Computed values

[r²SCAN] amorphous multicomponent oxide with In, Ga and Zn cations in a mole ratio of 1:3:6, Ga atom (bonded to 4 O; 2.55 Å from the defect) at interstitial H (charge -1; as H on metal; nearest metals Zn at 1.6 Å, Zn at 1.8 Å, Ga at 2.5 Å, Zn at 3.1 Å and In at 3.2 Å) (remark: such values missed their lab check; a learned potential made the glass; usually not the lowest form at this charge): C_Q(⁷¹Ga) = -19.6 MHz, electric field gradient asymmetry parameter = 0.40
[r²SCAN] amorphous Ga-Zn oxide (Ga:Zn = 5:1), Ga atom (bonded to 4 O; 3.00 Å from the defect) at an O vacancy with one H 2.4 Å away (charge -1; as H on metal; the missing O was bonded to 3 Ga; the metals nearest to the vacant site are Ga at 1.5 Å, Ga at 1.7 Å, Ga at 2.1 Å, Ga at 3.1 Å and Zn at 3.4 Å) (remark: such values missed their lab check; a learned potential made the glass; metals trap two of the electrons): C_Q(⁷¹Ga) = -18.8 MHz, electric field gradient asymmetry parameter = 0.71
[HSE06 on r2SCAN geometries] amorphous multicomponent oxide with In, Ga and Zn cations in a mole ratio of 2:3:1, Ga atom (bonded to 4 O; to 5 O without the defect; 2.84 Å from the defect) at an O vacancy holding one H (charge +1; as H on metal; the missing O was bonded to 1 In and 2 Ga; nearest metals Ga at 1.8 Å, In at 1.9 Å, Ga at 2.8 Å, Ga at 3.3 Å and Ga at 3.4 Å) (remark: such values missed their lab check; a learned potential made the glass): C_Q(⁷¹Ga) = -27.9 MHz
[r2SCAN with semicore states] amorphous Ga2O3, Ga atom (bonded to 6 O at 1.91 to 2.10 Å), defect-free, quenched sample 5 (remark: such values missed their lab check; a learned potential made the glass): C_Q(⁷¹Ga) = 9.4 MHz
[LAK on r2SCAN geometries] a-GaZnO (Ga:Zn = 2:1), Ga atom (bonded to 5 O at 1.86 to 2.15 Å), non-defective cell, melt-quench realization 5 (remark: such values missed their lab check; a learned potential made the glass): C_Q(⁷¹Ga) = -8.3 MHz
[r²SCAN] amorphous multicomponent oxide with In, Ga and Zn cations in a mole ratio of 1:3:2, Ga atom (neighbours O at 1.81, 1.83, 1.91 and 1.95 Å; nearest metal Zn at 2.96 Å; 3.86 Å from the defect) at interstitial H (charge +1; as a hydroxyl; nearest metals Ga at 2.3 Å, Ga at 2.4 Å, Zn at 2.5 Å, Zn at 2.9 Å and Ga at 3.1 Å) (remark: such values missed their lab check; a learned potential made the glass; includes a lasting rearrangement of the glass; the sign means little, as η is near 1): C_Q(⁷¹Ga) = -21.2 MHz, electric field gradient asymmetry parameter = 0.95
[r2SCAN with semicore states] a-InGaO (In:Ga = 2:1), Ga atom (bonded to 5 O at 1.84 to 2.08 Å), non-defective cell, melt-quench realization 6 (remark: such values missed their lab check; a learned potential made the glass): C_Q(⁷¹Ga) = 10.7 MHz
[r²SCAN] amorphous In-Ga-Zn oxide (In:Ga:Zn = 1:4:1), Ga atom (bonded to 4 O; 3.47 Å from the defect) at an O vacancy (charge 0; the missing O was bonded to 3 Ga; nearest metals Ga at 1.4 Å, Ga at 1.7 Å, Ga at 2.4 Å, Ga at 3.5 Å and In at 3.6 Å) (remark: such values missed their lab check; a learned potential made the glass): C_Q(⁷¹Ga) = -11.6 MHz, electric field gradient asymmetry parameter = 0.67
[r²SCAN] amorphous In-Ga oxide (In:Ga = 1:2), Ga atom (bonded to 4 O; 2.99 Å from the defect) at interstitial H (charge +1; as a hydroxyl; nearest metals Ga at 2.5 Å, In at 2.9 Å, In at 2.9 Å, Ga at 3.0 Å and Ga at 3.2 Å) (remark: such values missed their lab check; a learned potential made the glass; the structure isn't a minimum in HSE06): C_Q(⁷¹Ga) = 21.0 MHz, electric field gradient asymmetry parameter = 0.43
[HSE06 on r2SCAN geometries] a-InGaO (In:Ga = 1:5), Ga atom (bonded to 4 O; 1.75 Å from the defect) at an O vacancy (charge +2; the missing O was bonded to 1 In and 2 Ga; nearest metals Ga at 1.7 Å, Ga at 2.3 Å, In at 2.5 Å, Ga at 3.0 Å and Ga at 3.2 Å) (remark: such values missed their lab check; a learned potential made the glass): C_Q(⁷¹Ga) = 11.5 MHz
[LAK on r2SCAN geometries] amorphous multicomponent oxide with In, Ga and Zn cations in a mole ratio of 1:2:1, Ga atom (bonded to 4 O at 1.81 to 1.90 Å), non-defective cell, melt-quench realization 8 (remark: such values missed their lab check; a learned potential made the glass): C_Q(⁷¹Ga) = -20.6 MHz
[r²SCAN] a-InGaO (In:Ga = 1:1), Ga atom (bonded to 4 O; 2.29 Å from the defect) at an O vacancy holding one H (charge -1; as H on metal; the missing O was bonded to 2 In and 1 Ga; nearest metals Ga at 1.5 Å, In at 1.8 Å, In at 2.3 Å, Ga at 3.0 Å and Ga at 3.3 Å) (remark: such values missed their lab check; a learned potential made the glass; it may ionize in a larger cell; metals trap two of the electrons, and in HSE06 such forms are almost never as stable as charge +1): C_Q(⁷¹Ga) = 8.1 MHz, electric field gradient asymmetry parameter = 0.47
[LAK on r2SCAN geometries] a-GaZnO (Ga:Zn = 1:1), Ga atom (bonded to 4 O at 1.81 to 1.89 Å) (the lower in coupling of 2 such), non-defective cell, melt-quench realization 5 (remark: such values missed their lab check; a learned potential made the glass): C_Q(⁷¹Ga) = -14.6 MHz
[HSE06 on r2SCAN geometries] InGaZnO4 in the amorphous phase, Ga atom (bonded to 4 O; 2.78 Å from the defect) at an O vacancy holding one H (charge -1; as H on metal; the missing O was bonded to 2 In and 1 Zn; nearest metals In at 1.8 Å, In at 1.9 Å, Zn at 2.2 Å, Ga at 2.8 Å and Ga at 3.0 Å) (remark: such values missed their lab check; a learned potential made the glass; the structure isn't a minimum in HSE06; it may ionize in a larger cell; metals trap two of the electrons, and in HSE06 such forms are almost never as stable as charge +1): C_Q(⁷¹Ga) = -9.2 MHz
[r2SCAN with semicore states] a-InGaO (In:Ga = 3:1), Ga atom (bonded to 4 O at 1.85 to 1.90 Å), non-defective cell, melt-quench realization 8 (remark: such values missed their lab check; a learned potential made the glass): C_Q(⁷¹Ga) = 23.1 MHz
[LAK on r2SCAN geometries] amorphous multicomponent oxide with In, Ga and Zn cations in a mole ratio of 2:1:1, Ga atom (bonded to 4 O and 1 H; to 5 O without the defect; 1.70 Å from the defect) at an O vacancy holding two H (charge 0; as two H on metals; the missing O was bonded to 1 In, 2 Ga and 1 Zn; nearest metals Ga at 1.7 Å, Zn at 1.8 Å, In at 2.2 Å, Ga at 3.1 Å and In at 3.7 Å) (remark: such values missed their lab check; a learned potential made the glass): C_Q(⁷¹Ga) = 33.7 MHz
[r²SCAN] amorphous multicomponent oxide with In, Ga and Zn cations in a mole ratio of 1:1:2, Ga atom (bonded to 4 O; 3.98 Å from the defect) at interstitial H (charge +1; as a hydroxyl; nearest metals Zn at 2.4 Å, Zn at 2.6 Å, Zn at 2.8 Å, Ga at 2.9 Å and In at 3.0 Å) (remark: such values missed their lab check; a learned potential made the glass; includes a lasting rearrangement of the glass): C_Q(⁷¹Ga) = 11.4 MHz, electric field gradient asymmetry parameter = 0.86
[r²SCAN] amorphous multicomponent oxide with In, Ga and Zn cations in a mole ratio of 3:2:1, Ga atom (bonded to 6 O; 3.91 Å from the defect) at an O vacancy (charge 0; the missing O was bonded to 1 In, 2 Ga and 1 Zn; nearest metals Ga at 1.8 Å, In at 1.8 Å, Zn at 2.5 Å, Ga at 2.5 Å and Ga at 3.5 Å) (remark: such values missed their lab check; a learned potential made the glass): C_Q(⁷¹Ga) = 15.6 MHz, electric field gradient asymmetry parameter = 0.77
[r²SCAN] a-GaZnO (Ga:Zn = 1:5), Ga atom (bonded to 4 O; 2.46 Å from the defect) at interstitial H (charge +1; as a hydroxyl; nearest metals Zn at 2.4 Å, Ga at 2.5 Å, Zn at 2.6 Å, Ga at 2.6 Å and Zn at 2.8 Å) (remark: such values missed their lab check; a learned potential made the glass): C_Q(⁷¹Ga) = 15.1 MHz, electric field gradient asymmetry parameter = 0.79
[LAK on r2SCAN geometries] amorphous multicomponent oxide with In, Ga and Zn cations in a mole ratio of 2:1:3, Ga atom (bonded to 4 O; 3.38 Å from the defect) at an O vacancy (charge 0; the missing O was bonded to 1 In, 1 Ga and 1 Zn; nearest metals Ga at 1.7 Å, Zn at 1.7 Å, In at 2.2 Å, In at 3.0 Å and Zn at 3.3 Å) (remark: such values missed their lab check; a learned potential made the glass): C_Q(⁷¹Ga) = 18.6 MHz